DFT results

crystal & system & theory & remark & total energy minus the combined energy of 0.5 CaTiO3 and 0.5 CaZrO3, each in the perovskite structure [meV per formula unit] \\
\hline
superlattice of alternating (001) layers of perovskite CaTiO3 and CaZrO3 & period of 1 + 1 cation planes, relaxed to zero stress & r2SCAN+rVV10 & not checked against measurements & 77.2 \\